DFT results

crystal; symmetry; case; functional; remark; result
Zn_2 on hydroxylated monoclinic HfO₂(-111), terminal OH density 2.3 nm⁻², bridging OH density 2.3 nm⁻²; -; unreacted with the surface; GGA-PBEsol; "the same calculation in r2SCAN+rVV10 missed its lab check; the heaped form may be barely stable, or a saddle"; energy of the heaped or upright form relative to the flat-lying form 0.30 eV
amorphous In-Ga oxide (In:Ga = 1:1); -; "O atom (bonded to 3 In and 1 Ga; 3.74 Å from the defect) at an O vacancy (charge 0; the missing O was bonded to 3 In and 1 Ga; nearest metals Ga at 1.6 Å, In at 2.1 Å, In at 2.6 Å, In at 2.6 Å and Ga at 3.6 Å)"; r2SCAN meta-GGA; "not checked against measurements; a learned potential made the glass; with the core hole its sign may differ"; "initial-state O 1s core-level shift (CLS) from the mean O binding energy in the defect-free film 0.10 eV; initial-state ΔBE(O 1s) vs. the same atom without the defect 0.06 eV"
rutile-type TiO₂–HfO₂ superlattice with (100) interfaces; -; 7 and 1 cation planes in turn, stress-free, space group P2/m; r2SCAN+rVV10; "not checked against measurements; the rutile cell can't hold a distortion that may lower it"; calculated energy band gap 2.28 eV
As₂Se₃ with an amorphous structure; -; reaction As-Se + NH3 → As-NH2 + H-Se of one molecule with one As-Se bond, at one 2.46 Å bond picked for a low transition state, with the attacked As bonded to 3 Se, and the leaving Se to 2 As at an angle of 91° to the bond; PBE0-D3(BJ) on r2SCAN+rVV10 geometries; "the same calculation in r2SCAN+rVV10 missed its lab check on reaction energies; a learned potential made the glass"; E(product) − E(empty glass) − E(free molecule) 0.30 eV
amorphous Ga-Zn-O with Ga:Zn = 1:2; -; "H atom (neighbours Zn at 1.75 Å (which has 3 O), Zn at 1.79 Å (3 O), Zn at 1.90 Å (4 O); nearest O at 2.54 and 2.55 Å) at interstitial H (charge -1; as H on metal; nearest metals Zn at 1.7 Å, Zn at 1.8 Å, Zn at 1.9 Å, Zn at 2.6 Å and Zn at 3.3 Å)"; LAK on r2SCAN geometries; "such values missed their lab check, which had only other elements; a learned potential made the glass; usually not the lowest form at this charge"; "C_Q(²H) -0.039 MHz; asymmetry parameter of the nuclear quadrupole interaction 0.55"
alpha-Al₂O₃; R-3c; Al-site Ca adjacent to O-site F (Ca_Al–F_O), charge +1, spin 1/2, about C1 symmetry, nucleus: Ca with 5 O at 2.07 to 2.30 Å and 1 F at 2.10 Å, part of the defect, 4.06 Å from the atom with the most spin; HSE06 hybrid DFT; the sign means little, as η is near 1; "⁴³Ca quadrupolar coupling constant CQ 3.47 MHz; nuclear quadrupole coupling asymmetry η 0.98"
(10-10) face of beta-Si₃N₄ bearing 4.5 NH₂ and 4.5 NH species per square nanometre; -; "O atom (in O2; bonded to O, and to Si of the surface; accepting an H bond from N) of reacted O3 (split into H2NO (with NH2 from the slab, with no bond to the surface) and O2 (on Si)), coverage 0.76 per nm²"; r2SCAN+rVV10; other products may be lower; "O–O bond length 1.41 Å; adsorbate–surface O–Si bond length 1.70 Å; H-bond distance as acceptor, measured to the H on the donor N 2.08 Å; z coordinate relative to the highest non-hydrogen atom of the slab without adsorbate -0.1 Å"
wz-Al₀.₇₅Sc₀.₂₅N:Zn,Zr with 8.33% Zn and 8.33% Zr as percentages of all cation sites; -; stress-free, one quasi-random Al28Sc12Zr4Zn4N48 cell, lowest unconstrained path found for polarization reversal in 48 formula units; r2SCAN+rVV10; not checked against measurements; energy barrier for polarization reversal 68.9 meV per formula unit
WS₂; P6₃/mmc; 2H polytype, in shear on (0001) along [2-1-10], other stresses relaxed; rev-vdW-DF2; -; "true shear stress τ at γ = 1.4% 0.23 GPa; true shear stress τ at γ = 3.5% 0.51 GPa; true shear stress τ at γ = 5.2% 0.64 GPa; true shear stress τ at γ = 6.1% 0.68 GPa; true shear stress τ at γ = 7% 0.69 GPa; true shear stress τ at γ = 7.9% 0.67 GPa"
single Cu adatom on Al(111) with Ag in a quarter of its top layer; -; -; transition-state theory on r2SCAN+rVV10; "not checked against measurements; the added element's arrangement is assumed; the prefactor is assumed, and may be tenfold off"; "rate per path of the adatom exchange mechanism with a surface-layer atom at 25 °C 15000 s⁻¹; rate per path of the adatom exchange mechanism with a surface-layer atom at 100 °C 680000 s⁻¹; rate per path of the adatom exchange mechanism with a surface-layer atom at 250 °C 5.3e+07 s⁻¹; rate per path of the adatom exchange mechanism with a surface-layer atom at 400 °C 6e+08 s⁻¹"
wz-AlN:Li,Hf with 12.5% Li and 25% Hf as percentages of all cation sites; -; stress-free, one quasi-random Al30Hf12Li6N48 cell, uniform polarization reversal through the layered hexagonal structure; r2SCAN meta-GGA; not checked against measurements; "energy barrier for polarization reversal 47.4 meV per formula unit; energy of the switched state relative to the initial state, with the dopant sites unchanged 0.0 meV per formula unit; Psp (half the switching charge along c) 103.0 μC cm⁻²"
hydroxylated (101) face of α-cristobalite SiO₂ with 4.9 OH nm⁻² present as single silanols; -; "band of the C-C stretch of CH2 bonded to two C (mixed with the bend of CH bonded to two C and Ir; 2 modes per cell) at the reacting site after the step O-H* + Ir(MeCp)(chd) → O-Ir(chd)* + MeCpH (chd = 1,3-cyclohexadiene), 1.6 nm² cell"; GGA-PBEsol; "not checked against measurements; the product may have lower forms; rough, from few k-points"; in-plane infrared intensity Ix + Iy per cell 20 km/mol
amorphous In-Ga-Zn oxide (In:Ga:Zn = 2:1:2); -; O atom (neighbours Ga at 1.83 Å (which has 4 O), Ga at 1.93 Å (5 O), In at 2.30 Å (5 O), In at 2.58 Å (7 O)), defect-free, quenched sample 5; r2SCAN meta-GGA; "not checked against measurements; a learned potential made the glass"; initial-state O 1s core-level shift (CLS) from the mean O binding energy in the defect-free film 0.23 eV
hexagonal La₂O₃; -; La-site Hf adjacent to a La vacancy (Hf_La–V_La), charge -3, spin 1/2, about C1 symmetry, nucleus: La with 7 O at 2.38 to 2.82 Å, with the most spin; DD-PBE0 on HSE06 geometries; "not fully relaxed; probably depends on the cell's size; the isotropic part lacks core polarization"; "A_iso(¹³⁹La) 9.49 MHz; axial component T of the ¹³⁹La A-tensor (A∥ = a_iso + 2T) 7.41 MHz"
dissociation of adsorbed CF₃ into adsorbed CF₂ and F on Ir(100); -; -; optB88-vdW//rev-vdW-DF2; not checked against measurements; ΔrE for separately adsorbed species -0.39 eV
TiCpCl3 adsorbed on Si/Ti-terminated Ti5Si3(0001); -; -; optB88-vdW//rev-vdW-DF2; "the same calculation in rev-vdW-DF2 missed its lab check; the program warned about an electronic state"; "adsorption energy E_ads (negative = bound) -2.60 eV; formation energy w.r.t. Ti(s) + CH₄(g) + HCl(g) + H₂(g) -1.70 eV"
formation of cyclo[C(CH₃)CH₂CH₂CH₂CH₂]* and H* from cyclo[CH(CH₃)CH₂CH₂CH₂CH₂]* on the Rh(100) facet; -; -; RPBE//rev-vdW-DF2; the reactant is unbound in this method, so this means little; activation barrier relative to the adsorbed reactant 1.03 eV
InGaZnO₄ with an amorphous structure; -; reaction Zn-O + H2 → Zn-H + H-O of one molecule with one Zn-O bond, at one 1.99 Å bond picked for a low product, with the attacked Zn bonded to 4 O, and the leaving O to 1 Ga, 1 Zn and 1 In at angles of 100° and 116° to the bond; rev-vdW-DF2 on r2SCAN+rVV10 geometries; "the same calculation in r2SCAN+rVV10 missed its lab check on reaction energies; a learned potential made the glass; other bonds change too; the search is unsure in glasses with a metal; reducing the cations instead may be far more favourable; includes a lasting rearrangement of the glass"; E(product) − E(empty glass) − E(free molecule) -0.25 eV
cristobalite-like GeSe₂; I-42d; Se-site C (C_Se); r2SCAN+rVV10 with HSE06 band edges; -; "transition level ε(+1/−1) measured from the VBM 0.76 eV; transition level ε(+1/−1) measured down from the CBM 1.62 eV"
Ni₂Al₃; P-3m1; oxygen atoms inserted at random interstitial positions, 6.0 per 100 lattice sites, begun near sites of Ni, with those atoms pushed between the sites instead; GGA-PBEsol; not fully relaxed; "density 4.94 g/cm^3; volume change relative to the perfect crystal with the same number of lattice sites (uncertainty at least 0.5 percentage points) 1.4 %"
the reaction H2* → 2 H* on Al/Rh-terminated RhAl(110) precovered with 8.9 CH3 per nm²; -; 1.01 nm² cell; r2SCAN+rVV10//rev-vdW-DF2; "the same calculation in rev-vdW-DF2 missed its lab check on clean surfaces' barriers; getting through the layer probably has a higher barrier; it binds differently on the clean surface"; transition-state destabilization relative to the clean surface, both energies referenced to the gas (positive = less stable) 0.87 eV
Ge(110) with one F on each top Ge atom; -; "etch step Cl2(g) → Cl (on its neighbour Ge) + Cl (on the site's own Ge), with the surface's Ge-Ge (the named bond) parted (the first reaction of Cl2 near the Ge-Ge chain bond of (*Ge)(*GeF)GeF2; once the site has reacted with 1 F2), 1.36 nm² cell"; HSE06-D3(BJ)//r2SCAN+rVV10; not checked against measurements; "adsorption energy before reaction (negative if bound) -0.30 eV; ΔE from the separated reactants to the product -2.29 eV"
SrTiO₃ with an amorphous structure; -; reaction Sr-O + NH3 → Sr-NH2 + H-O of one molecule with one Sr-O bond, at one 2.54 Å bond picked for a low transition state, with the attacked Sr bonded to 6 O, and the leaving O to 1 Ti and 3 Sr at angles of 98°, 109° and 133° to the bond; r2SCAN+rVV10; "a learned potential made the glass; other bonds change too; the attacked bond doesn't fully break"; "ZPE of the transition state minus that of the free gas and the empty glass 0.00 eV; ZPE-corrected minus uncorrected reaction energy (both measured from the free gas and the empty glass) 0.10 eV"
MgZnO2 (Pmc21) with Sn on 12.5% of the Zn sites (2.6×10²¹ cm⁻³); -; ordered alloy, periodic array of neutral dopants, at the undoped r2SCAN lattice, no spin-orbit coupling; r2SCAN meta-GGA; "not checked against measurements; the host is distorted throughout the cell"; "host-core-aligned shift of the valence band maximum (VBM) with doping -0.062 eV; unfolded weight at the valence band edge Ev 75 %; projection of the VBM state onto Sn 0.1 %"
a-InGaZnO (In:Ga:Zn = 3:2:1); -; "In atom (bonded to 6 O; 3.43 Å from the defect) at interstitial H (charge +1; as a hydroxyl; nearest metals Ga at 2.5 Å, In at 2.6 Å, Ga at 2.6 Å, In at 2.7 Å and In at 2.8 Å)"; HSE06 on r2SCAN geometries; "such values missed their lab check, which had only other elements; a learned potential made the glass"; QCC C_Q for In-115 239 MHz
β-Ga₂O₃; C2/m; Ga-site Mg adjacent to Ga-site Si (Mg_Ga–Si_Ga), charge +1, spin 1/2, on the Ga site with 4 O at a mean 1.84 Å and the Ga site with 6 O at a mean 2.00 Å, about C1 symmetry, nucleus: Ga with 4 O at 1.83 to 1.87 Å, 4.36 Å from the atom with the most spin; HSE06 hybrid DFT; the isotropic part lacks core polarization; "⁶⁹Ga principal hyperfine coupling constant (smallest in magnitude) -3.05 MHz; ⁶⁹Ga principal hyperfine coupling constant (second largest in magnitude) -6.94 MHz; ⁶⁹Ga principal hyperfine coupling constant (largest in magnitude) -7.36 MHz"
amorphous In-Ga-O with In:Ga = 2:1; -; "O atom (bonded to 2 In and 1 Ga; 2.65 Å from the defect) at interstitial H (charge -1; as H on metal; nearest metals Ga at 1.5 Å, In at 2.5 Å, Ga at 2.6 Å, Ga at 3.1 Å and In at 3.4 Å)"; LAK on r2SCAN geometries; "such values missed their lab check; a learned potential made the glass; usually not the lowest form at this charge; includes a lasting rearrangement of the glass"; C_Q(¹⁷O) 4.96 MHz
a 2-atom Zn cluster on bare MgO(100); -; lowest form found, unreacted with the surface; GGA-PBEsol; the same calculation in r2SCAN+rVV10 missed its lab check; "energy gain per atom on clustering of isolated adatoms (positive if clustering is favorable) 0.07 eV; adatom detachment energy (one atom, final state an isolated adatom) 0.15 eV; formation energy per metal atom (reference: bulk metal) 1.32 eV; cohesive energy per atom of the adsorbed cluster, including its bonding to the surface, vs. free atoms (positive = bound) 0.27 eV"
Si(100)-(2×1), with one H on each dimer atom; -; reaction Si-H* + Ni(acac)2 → Si-Ni(acac)* + Hacac (ligand exchange on a hydrogen-ended surface), 1.18 nm² cell; HSE06-D3(BJ)//r2SCAN+rVV10; not checked against measurements; "adsorption energy before reaction (negative if bound) -0.84 eV; energy change on going from the separated reactants to the separated products 0.73 eV; reaction energy excluding product desorption (separated reactants to adsorbed products) -0.01 eV; desorption energy of the volatile product 0.74 eV"
acid hydrolysis of the Si–N bond in the SiBN cluster model SiF₃-NHBH₂ by aqueous H₃O⁺; -; 3 further explicit waters, etchant at 1 mol/L, associative path; LC-ωPBE-D3(BJ)/SMD//B3LYP-D4; "this method missed its lab check; probably too high, as the hydronium must stay beside the bond; ωB97M-V's Si-N barriers are far below those from measured etch rates"; "effective activation Gibbs energy at 25 °C (maximum rise above the lowest preceding minimum, reactants included) 92.8 kJ/mol; log10 of the per-bond transition state theory rate in s⁻¹ at 25 °C in 1 M etchant -3.5"
AlN(0001), with three F for every four top Al atoms; -; "surface Al atom (bonded to F and 3 N; 1.7 Å below the adsorbate-free surface's top heavy atom) beside reacted SiH2Cl2 (split into ClH2Si (on Al and F) and Cl (on Al)), coverage 1.00 per nm²"; PBEsol ΔSCF on r2SCAN+rVV10 geometries; "its lab check passed, but had no case like this; the slab has an unscreened polarization field; the slab's own field lowers the top's lines by roughly 0.55 eV against the substrate's; its calibration, in a metal, may not carry over; other products may be lower"; BE(Al 2p3/2) relative to E_vac of the surface prior to adsorption (single-line experimental calibration) 79.56 eV
BH₂ adsorbed on the (10-15) surface of Ru precovered with 2.4 Me-amd per nm²; -; 1.69 nm² cell, Me-amd: N,N'-dimethylacetamidinate; rev-vdW-DF2; this method missed its lab check on clean surfaces; ΔE_form (ref. BH₃(g) and H₂(g)) -2.42 eV